In$_2$ScN$_3$ [P3m1, #156], biaxial ε$_∥$ = -1%, (0001) plane by LAK => computed min. direct gap 1.348 eV
In$_2$S$_2$BrI [Pmm2, #25] by PET-OMat-S+D3(BJ) (machine-learned potential) => frequency of the lowest Γ-point optical mode (negative values denote imaginary frequencies) 46.27 cm^-1
InLi$_2$LaO$_4$ [P$\bar{3}$m1, #164] by rev-vdW-DF2 (remark: doubtful) => orientationally averaged effective hole mass (harmonic average) 1.807 m_0
Sn$_3$Cd$_3$S$_2$Se$_4$ [P$\bar{3}$m1, #164] by r²SCAN => mean atomic volume 24 A^3/atom